Calculated properties

rhombohedral ZrSiC₂ (R3m) by r²SCAN0 → calculated electronic band gap 2.6 eV
CuSn4 (Ccce), -2% biaxial strain in the (001) plane by CHGNet 0.3.0 (machine-learned potential) → V/N 24 Å3/atom
BaAg2GeS4 (I-42m) by LAK → hole effective mass mh* harmonically averaged over directions 0.621 mₑ
SiO2 (I4/mmm) by DFT (PBEsol) → ΔHf -2.8 eV atom⁻¹ [lab value: SiO2 (low quartz (α-quartz), P3121): formation enthalpy = -910.9 kJ/mol (298 K)]
tetragonal Bi₂Sr₂MgCu₂O₈ (I4/mmm) by PBE+D3(BJ) → V/N 14 Å3/atom
trigonal In₄Se₃S (P3m1), under biaxial strain of +2% in the (0001) plane, other dimensions fixed by DFT-LDA → ΔE vs. the undeformed cell 6.442 meV per atom, average in-plane stress (tensile positive) 1.781 GPa
monoclinic RbLaMn₄As₄ (C2/m) by DFT (PBE) → shortest La nearest-neighbour distance 3.234 Å, maximum distance from La to its first-shell neighbors 4.051 Å
rhombohedral Hf₂Nb₃N₅ (R3̄m) by DFT (PBE) (remark: doubtful: it includes the strain energy of another functional's geometry) → ΔHf -1.3 eV atom⁻¹